## gas-phase reaction Ti(OEt)4 + H2 → TiH(OEt)3 + EtOH
transition-state theory on PBE0-D3(BJ) results
remark: not checked against measurements; the saddle lies below the separated products
base-10 logarithm of the per-molecule reaction rate in s⁻¹ at 200 °C and p(co-reactant) = 100 Pa: -11.2
base-10 logarithm of the per-molecule reaction rate in s⁻¹ at 300 °C and p(co-reactant) = 100 Pa: -8.6
base-10 logarithm of the per-molecule reaction rate in s⁻¹ at 400 °C and p(co-reactant) = 100 Pa: -6.8

## the gas-phase reaction GaEt3 + H2S → GaEt2(SH) + C2H6
transition-state theory on CCSD(T)//PBE0-D3(BJ) results
remark: not checked against measurements; the barrier from the reactants' complex may be much higher
base-10 logarithm of the per-molecule reaction rate in s⁻¹ at 200 °C and p(co-reactant) = 100 Pa: -2.6
base-10 logarithm of the per-molecule reaction rate in s⁻¹ at 300 °C and p(co-reactant) = 100 Pa: -1.7
base-10 logarithm of the per-molecule reaction rate in s⁻¹ at 400 °C and p(co-reactant) = 100 Pa: -1.0

## gas-phase reaction Si3H8 + H2O → SiH2(SiH3)(OH) + SiH4
transition-state theory on r²SCAN-D4//PBE0-D3(BJ) results
remark: not checked against measurements; the barrier from the reactants' complex may be much higher
base-10 logarithm of the per-molecule reaction rate in s⁻¹ at 200 °C and p(co-reactant) = 100 Pa: -13.8
base-10 logarithm of the per-molecule reaction rate in s⁻¹ at 300 °C and p(co-reactant) = 100 Pa: -10.9
base-10 logarithm of the per-molecule reaction rate in s⁻¹ at 400 °C and p(co-reactant) = 100 Pa: -8.8

## gas-phase reaction AsF3 + NH3 → AsF2(NH2) + HF
transition-state theory on r²SCAN-D4//PBE0-D3(BJ) results
remark: not checked against measurements; the saddle lies below the separated products; the barrier from the reactants' complex may be much higher
base-10 logarithm of the per-molecule reaction rate in s⁻¹ at 200 °C and p(co-reactant) = 100 Pa: -2.3
base-10 logarithm of the per-molecule reaction rate in s⁻¹ at 300 °C and p(co-reactant) = 100 Pa: -1.4
base-10 logarithm of the per-molecule reaction rate in s⁻¹ at 400 °C and p(co-reactant) = 100 Pa: -0.7

## gas-phase reaction Ti(C5Me5)(OMe)3 + H2 → Ti(C5Me5)H(OMe)2 + MeOH
transition-state theory on PBE0-D3(BJ) results
remark: not checked against measurements
base-10 logarithm of the per-molecule reaction rate in s⁻¹ at 200 °C and p(co-reactant) = 100 Pa: -10.1
base-10 logarithm of the per-molecule reaction rate in s⁻¹ at 300 °C and p(co-reactant) = 100 Pa: -7.7
base-10 logarithm of the per-molecule reaction rate in s⁻¹ at 400 °C and p(co-reactant) = 100 Pa: -6.0

## the gas-phase reaction NiCp2 + NH3 → NiCp(NH2) + CpH
transition-state theory on ωB97M-V//PBE0-D3(BJ) results
remark: not checked against measurements; the barrier from the reactants' complex may be much higher
base-10 logarithm of the per-molecule reaction rate in s⁻¹ at 200 °C and p(co-reactant) = 100 Pa: -11.9
base-10 logarithm of the per-molecule reaction rate in s⁻¹ at 300 °C and p(co-reactant) = 100 Pa: -9.2
base-10 logarithm of the per-molecule reaction rate in s⁻¹ at 400 °C and p(co-reactant) = 100 Pa: -7.3

## gas-phase reaction Mo(iPr-amd)3 + H2 → MoH(iPr-amd)2 + HiPr-amd, iPr-amd: N,N'-diisopropylacetamidinato
transition-state theory on PBE0-D3(BJ) results
remark: not checked against measurements; the saddle lies below the separated products; oxidative addition wasn't searched
base-10 logarithm of the per-molecule reaction rate in s⁻¹ at 200 °C and p(co-reactant) = 100 Pa: -7.6
base-10 logarithm of the per-molecule reaction rate in s⁻¹ at 300 °C and p(co-reactant) = 100 Pa: -5.6
base-10 logarithm of the per-molecule reaction rate in s⁻¹ at 400 °C and p(co-reactant) = 100 Pa: -4.2

## gas-phase reaction ZnMe2 + NH3 → ZnMe(NH2) + CH4
transition-state theory on ωB97M-V//PBE0-D3(BJ) results
remark: not checked against measurements; the barrier from the reactants' complex may be much higher
base-10 logarithm of the per-molecule reaction rate in s⁻¹ at 200 °C and p(co-reactant) = 100 Pa: -9.2
base-10 logarithm of the per-molecule reaction rate in s⁻¹ at 300 °C and p(co-reactant) = 100 Pa: -6.9
base-10 logarithm of the per-molecule reaction rate in s⁻¹ at 400 °C and p(co-reactant) = 100 Pa: -5.3

## gas-phase reaction Sc(OEt)3 + H2O → Sc(OH)(OEt)2 + EtOH
transition-state theory on PBE0-D3(BJ) results
remark: not checked against measurements; the saddle lies below the separated products; the reactants first form a complex; the barrier from the reactants' complex may be much higher
base-10 logarithm of the per-molecule reaction rate in s⁻¹ at 400 °C and p(co-reactant) = 100 Pa: 6.7

## the gas-phase reaction SiH4 + H2O → SiH3(OH) + H2
transition-state theory on ωB97M(2)//PBE0-D3(BJ) results
remark: not checked against measurements; the barrier from the reactants' complex may be much higher
base-10 logarithm of the per-molecule reaction rate in s⁻¹ at 200 °C and p(co-reactant) = 100 Pa: -14.0
base-10 logarithm of the per-molecule reaction rate in s⁻¹ at 300 °C and p(co-reactant) = 100 Pa: -10.9
base-10 logarithm of the per-molecule reaction rate in s⁻¹ at 400 °C and p(co-reactant) = 100 Pa: -8.6

## gas-phase reaction Ru(EtCp)(dmpd) + HF → Ru(dmpd)F + EtCpH, dmpd: 2,4-dimethylpentadienyl
transition-state theory on CCSD(T)//PBE0-D3(BJ) results
remark: not checked against measurements; the saddle lies below the separated products; the barrier from the reactants' complex may be much higher
base-10 logarithm of the per-molecule reaction rate in s⁻¹ at 200 °C and p(co-reactant) = 100 Pa: -15.2
base-10 logarithm of the per-molecule reaction rate in s⁻¹ at 300 °C and p(co-reactant) = 100 Pa: -11.3
base-10 logarithm of the per-molecule reaction rate in s⁻¹ at 400 °C and p(co-reactant) = 100 Pa: -9.2

## gas-phase reaction SeI2 + H2O → SeI(OH) + HI
transition-state theory on ωB97M-V//PBE0-D3(BJ) results
remark: not checked against measurements; the barrier from the reactants' complex may be much higher
base-10 logarithm of the per-molecule reaction rate in s⁻¹ at 200 °C and p(co-reactant) = 100 Pa: -11.7
base-10 logarithm of the per-molecule reaction rate in s⁻¹ at 300 °C and p(co-reactant) = 100 Pa: -9.2
base-10 logarithm of the per-molecule reaction rate in s⁻¹ at 400 °C and p(co-reactant) = 100 Pa: -7.4

## the gas-phase reaction Mg(OiPr)2 + NH3 → Mg(NH2)(OiPr) + iPrOH
transition-state theory on ωB97M-V//PBE0-D3(BJ) results
remark: not checked against measurements; the saddle lies below the separated products; the reactants first form a complex; the barrier from the reactants' complex may be much higher
base-10 logarithm of the per-molecule reaction rate in s⁻¹ at 200 °C and p(co-reactant) = 100 Pa: 2.6
base-10 logarithm of the per-molecule reaction rate in s⁻¹ at 300 °C and p(co-reactant) = 100 Pa: 3.7
base-10 logarithm of the per-molecule reaction rate in s⁻¹ at 400 °C and p(co-reactant) = 100 Pa: 4.6

## gas-phase reaction SeBr2 + NH3 → SeBr(NH2) + HBr
transition-state theory on ωB97M(2)//PBE0-D3(BJ) results
remark: not checked against measurements; the barrier from the reactants' complex may be much higher
base-10 logarithm of the per-molecule reaction rate in s⁻¹ at 200 °C and p(co-reactant) = 100 Pa: -1.3
base-10 logarithm of the per-molecule reaction rate in s⁻¹ at 300 °C and p(co-reactant) = 100 Pa: -0.7
base-10 logarithm of the per-molecule reaction rate in s⁻¹ at 400 °C and p(co-reactant) = 100 Pa: -0.2

## gas-phase reaction Ga(tBu)3 + H2O → Ga(tBu)2(OH) + isobutane
transition-state theory on ωB97M(2)//PBE0-D3(BJ) results
remark: not checked against measurements; the barrier from the reactants' complex may be much higher
base-10 logarithm of the per-molecule reaction rate in s⁻¹ at 200 °C and p(co-reactant) = 100 Pa: -2.7
base-10 logarithm of the per-molecule reaction rate in s⁻¹ at 300 °C and p(co-reactant) = 100 Pa: -1.8
base-10 logarithm of the per-molecule reaction rate in s⁻¹ at 400 °C and p(co-reactant) = 100 Pa: -1.2

## gas-phase reaction SnCl2 + HF → SnFCl + HCl
transition-state theory on r²SCAN-D4//PBE0-D3(BJ) results
remark: not checked against measurements; the saddle lies below the separated products; the reactants first form a complex; the barrier from the reactants' complex may be much higher
base-10 logarithm of the per-molecule reaction rate in s⁻¹ at 200 °C and p(co-reactant) = 100 Pa: 5.2
base-10 logarithm of the per-molecule reaction rate in s⁻¹ at 300 °C and p(co-reactant) = 100 Pa: 4.8
base-10 logarithm of the per-molecule reaction rate in s⁻¹ at 400 °C and p(co-reactant) = 100 Pa: 4.6

## the gas-phase reaction BEt3 + HF → BEt2F + C2H6
transition-state theory on PBE0-D3(BJ) results
remark: not checked against measurements; the barrier from the reactants' complex may be much higher
base-10 logarithm of the per-molecule reaction rate in s⁻¹ at 200 °C and p(co-reactant) = 100 Pa: -4.8
base-10 logarithm of the per-molecule reaction rate in s⁻¹ at 300 °C and p(co-reactant) = 100 Pa: -3.4
base-10 logarithm of the per-molecule reaction rate in s⁻¹ at 400 °C and p(co-reactant) = 100 Pa: -2.5

## gas-phase reaction SiH2(NMe2)2 + H2O → SiH2(NMe2)(OH) + HNMe2
transition-state theory on PBE0-D3(BJ) results
remark: not checked against measurements; the barrier from the reactants' complex may be much higher
base-10 logarithm of the per-molecule reaction rate in s⁻¹ at 200 °C and p(co-reactant) = 100 Pa: -4.4
base-10 logarithm of the per-molecule reaction rate in s⁻¹ at 300 °C and p(co-reactant) = 100 Pa: -3.2
base-10 logarithm of the per-molecule reaction rate in s⁻¹ at 400 °C and p(co-reactant) = 100 Pa: -2.4

## gas-phase reaction Ru(EtCp)Et(CO)2 + NH3 → Ru(EtCp)(NH2)(CO)2 + C2H6
transition-state theory on ωB97M-V//PBE0-D3(BJ) results
remark: not checked against measurements; the barrier from the reactants' complex may be much higher
base-10 logarithm of the per-molecule reaction rate in s⁻¹ at 200 °C and p(co-reactant) = 100 Pa: -25.0
base-10 logarithm of the per-molecule reaction rate in s⁻¹ at 300 °C and p(co-reactant) = 100 Pa: -20.1
base-10 logarithm of the per-molecule reaction rate in s⁻¹ at 400 °C and p(co-reactant) = 100 Pa: -16.7

## gas-phase reaction Sn(OMe)4 + NH3 → Sn(NH2)(OMe)3 + MeOH
transition-state theory on PBE0-D3(BJ) results
remark: not checked against measurements; the saddle lies below the separated products; the reactants first form a complex; the barrier from the reactants' complex may be much higher
base-10 logarithm of the per-molecule reaction rate in s⁻¹ at 200 °C and p(co-reactant) = 100 Pa: 2.5
base-10 logarithm of the per-molecule reaction rate in s⁻¹ at 300 °C and p(co-reactant) = 100 Pa: 2.4
base-10 logarithm of the per-molecule reaction rate in s⁻¹ at 400 °C and p(co-reactant) = 100 Pa: 2.4

## gas-phase reaction V(NEtMe)4 + H2O → V(NEtMe)3(OH) + HNEtMe
transition-state theory on ωB97M(2)//PBE0-D3(BJ) results
remark: not checked against measurements; the barrier from the reactants' complex may be much higher
base-10 logarithm of the per-molecule reaction rate in s⁻¹ at 200 °C and p(co-reactant) = 100 Pa: -0.4
base-10 logarithm of the per-molecule reaction rate in s⁻¹ at 300 °C and p(co-reactant) = 100 Pa: -0.1
base-10 logarithm of the per-molecule reaction rate in s⁻¹ at 400 °C and p(co-reactant) = 100 Pa: 0.1

## gas-phase reaction Si(NMe2)4 + HF → SiF(NMe2)3 + HNMe2
transition-state theory on ωB97M-V//PBE0-D3(BJ) results
remark: not checked against measurements; the barrier from the reactants' complex may be much higher
base-10 logarithm of the per-molecule reaction rate in s⁻¹ at 200 °C and p(co-reactant) = 100 Pa: -1.2
base-10 logarithm of the per-molecule reaction rate in s⁻¹ at 300 °C and p(co-reactant) = 100 Pa: -0.6
base-10 logarithm of the per-molecule reaction rate in s⁻¹ at 400 °C and p(co-reactant) = 100 Pa: -0.1

## gas-phase reaction Ga(Me-amd)3 + H2O → Ga(OH)(Me-amd)2 + HMe-amd, Me-amd: N,N'-dimethylacetamidinato
transition-state theory on ωB97M(2)//PBE0-D3(BJ) results
remark: not checked against measurements; the saddle lies below the separated products; the reactants first form a complex; the barrier from the reactants' complex may be much higher
base-10 logarithm of the per-molecule reaction rate in s⁻¹ at 200 °C and p(co-reactant) = 100 Pa: 4.7
base-10 logarithm of the per-molecule reaction rate in s⁻¹ at 300 °C and p(co-reactant) = 100 Pa: 3.9
base-10 logarithm of the per-molecule reaction rate in s⁻¹ at 400 °C and p(co-reactant) = 100 Pa: 3.4

## the gas-phase reaction Ru(allyl)2(cod) + NH3 → Ru(allyl)(NH2)(cod) + propene, cod: 1,5-cyclooctadiene
transition-state theory on PBE0-D3(BJ) results
remark: not checked against measurements; the barrier from the reactants' complex may be much higher
base-10 logarithm of the per-molecule reaction rate in s⁻¹ at 200 °C and p(co-reactant) = 100 Pa: -13.2
base-10 logarithm of the per-molecule reaction rate in s⁻¹ at 300 °C and p(co-reactant) = 100 Pa: -10.3
base-10 logarithm of the per-molecule reaction rate in s⁻¹ at 400 °C and p(co-reactant) = 100 Pa: -8.3

## gas-phase reaction Zn(OEt)2 + H2S → Zn(OEt)(SH) + EtOH
transition-state theory on PBE0-D3(BJ) results
remark: not checked against measurements; the reactants first form a complex; the barrier from the reactants' complex may be much higher
base-10 logarithm of the per-molecule reaction rate in s⁻¹ at 200 °C and p(co-reactant) = 100 Pa: 5.2
base-10 logarithm of the per-molecule reaction rate in s⁻¹ at 300 °C and p(co-reactant) = 100 Pa: 4.7
base-10 logarithm of the per-molecule reaction rate in s⁻¹ at 400 °C and p(co-reactant) = 100 Pa: 4.3

## gas-phase reaction InH3 + H2S → InH2(SH) + H2
transition-state theory on PBE0-D3(BJ) results
remark: not checked against measurements; the barrier from the reactants' complex may be much higher
base-10 logarithm of the per-molecule reaction rate in s⁻¹ at 200 °C and p(co-reactant) = 100 Pa: 1.6
base-10 logarithm of the per-molecule reaction rate in s⁻¹ at 300 °C and p(co-reactant) = 100 Pa: 2.0
base-10 logarithm of the per-molecule reaction rate in s⁻¹ at 400 °C and p(co-reactant) = 100 Pa: 2.3

## gas-phase reaction Ge(hmds)2 + H2O → Ge(hmds)(OH) + SiMe3(NHSiMe3), hmds: bis(trimethylsilyl)amido
transition-state theory on ωB97M(2)//PBE0-D3(BJ) results
remark: not checked against measurements; the barrier from the reactants' complex may be much higher
base-10 logarithm of the per-molecule reaction rate in s⁻¹ at 200 °C and p(co-reactant) = 100 Pa: -0.5
base-10 logarithm of the per-molecule reaction rate in s⁻¹ at 300 °C and p(co-reactant) = 100 Pa: -0.1
base-10 logarithm of the per-molecule reaction rate in s⁻¹ at 400 °C and p(co-reactant) = 100 Pa: 0.2

## the gas-phase reaction WCl6 + SiH4 → WHCl5 + SiH3Cl
transition-state theory on r²SCAN-D4//ωB97M-V results
remark: not checked against measurements
base-10 logarithm of the per-molecule reaction rate in s⁻¹ at 200 °C and p(co-reactant) = 100 Pa: -8.1
base-10 logarithm of the per-molecule reaction rate in s⁻¹ at 300 °C and p(co-reactant) = 100 Pa: -5.9
base-10 logarithm of the per-molecule reaction rate in s⁻¹ at 400 °C and p(co-reactant) = 100 Pa: -4.4

## the gas-phase reaction Hf(MeCp)2Me(OMe) + HF → Hf(MeCp)MeF(OMe) + MeCpH
transition-state theory on ωB97M-V//PBE0-D3(BJ) results
remark: not checked against measurements; the barrier from the reactants' complex may be much higher
base-10 logarithm of the per-molecule reaction rate in s⁻¹ at 200 °C and p(co-reactant) = 100 Pa: -2.8
base-10 logarithm of the per-molecule reaction rate in s⁻¹ at 300 °C and p(co-reactant) = 100 Pa: -1.9
base-10 logarithm of the per-molecule reaction rate in s⁻¹ at 400 °C and p(co-reactant) = 100 Pa: -1.3

## gas-phase reaction MoCl6 + H2O → MoCl5(OH) + HCl
transition-state theory on r²SCAN-D4//PBE0-D3(BJ) results
remark: not checked against measurements; the barrier from the reactants' complex may be much higher
base-10 logarithm of the per-molecule reaction rate in s⁻¹ at 200 °C and p(co-reactant) = 100 Pa: -4.1
base-10 logarithm of the per-molecule reaction rate in s⁻¹ at 300 °C and p(co-reactant) = 100 Pa: -2.8
base-10 logarithm of the per-molecule reaction rate in s⁻¹ at 400 °C and p(co-reactant) = 100 Pa: -1.8

## gas-phase reaction In(OEt)3 + NH3 → In(NH2)(OEt)2 + EtOH
transition-state theory on CCSD(T)//PBE0-D3(BJ) results
remark: not checked against measurements; the saddle lies below the separated products; the reactants first form a complex; the barrier from the reactants' complex may be much higher
base-10 logarithm of the per-molecule reaction rate in s⁻¹ at 200 °C and p(co-reactant) = 100 Pa: 5.8
base-10 logarithm of the per-molecule reaction rate in s⁻¹ at 300 °C and p(co-reactant) = 100 Pa: 5.1
base-10 logarithm of the per-molecule reaction rate in s⁻¹ at 400 °C and p(co-reactant) = 100 Pa: 4.7

## gas-phase reaction SiH2(NHtBu)2 + HF → SiHF(NHtBu)2 + H2
transition-state theory on ωB97M-V//PBE0-D3(BJ) results
remark: not checked against measurements; the barrier from the reactants' complex may be much higher
base-10 logarithm of the per-molecule reaction rate in s⁻¹ at 200 °C and p(co-reactant) = 100 Pa: -9.2
base-10 logarithm of the per-molecule reaction rate in s⁻¹ at 300 °C and p(co-reactant) = 100 Pa: -7.2
base-10 logarithm of the per-molecule reaction rate in s⁻¹ at 400 °C and p(co-reactant) = 100 Pa: -5.7